{"compound": "Al4PAs2Sb", "space_group": "Amm2", "method": "GGA-PBE", "directional harmonic mean hole mass ⟨1/mh*⟩⁻¹ [m_e]": 0.250}